gaseous BF3(py), name: trifluoro(pyridine)boron / CCSD(T)//ωB97X-D3(BJ) (remark: not checked against measurements) / vertical ionization potential 11.04 eV / AIE (cation is a loosely bound fragment complex) 10.04 eV / vertical first electron affinity 0.46 eV / EA (adiabatic) 0.91 eV / vertical detachment energy of the anion 1.15 eV
gaseous Te(NH2)(NHtBu), name: amido(tert-butylamido)tellurium / ωB97M-V//ωB97X-D3(BJ) (remark: not checked against measurements) / vertical ionization potential 8.01 eV / EA (adiabatic) 0.23 eV / vertical detachment energy of the anion 1.65 eV
gaseous RhCp(CO)(thf), name: carbonyl(cyclopentadienyl)(tetrahydrofuran)rhodium / ωB97M-V//ωB97X-D3(BJ) (remark: not checked against measurements) / vertical ionization potential 6.32 eV / IE_ad 5.93 eV / adiabatic electron affinity (anion is a weakly bound complex of fragments) 0.82 eV
gaseous YCl3(thf), name: trichloro(tetrahydrofuran)yttrium / B2GP-PLYP-D3(BJ)//ωB97X-D3(BJ) (remark: not checked against measurements) / vertical ionization potential 10.58 eV / IE_ad 9.67 eV / EA (adiabatic) 0.32 eV / vertical detachment energy of the anion 1.10 eV
gaseous BCl2(iPr-amd), name: dichloro(N,N'-diisopropylacetamidinato)borane / r²SCAN-D4//ωB97X-D3(BJ) (remark: not checked against measurements) / vertical ionization potential 7.97 eV / IE_ad 7.72 eV / EA (adiabatic) 0.22 eV / vertical detachment energy of the anion 1.55 eV
gaseous CuCp(CO), name: carbonyl(cyclopentadienyl)copper / CCSD(T)//ωB97X-D3(BJ) (remark: not checked against measurements) / vertical ionization potential 8.12 eV / IE_ad 7.96 eV
gaseous PtMe3(NH2), name: amidotrimethylplatinum / CCSD(T)//ωB97X-D3(BJ) (remark: not checked against measurements) / vertical ionization potential 8.41 eV / IE_ad 7.69 eV / vertical first electron affinity 0.36 eV / EA (adiabatic) 1.46 eV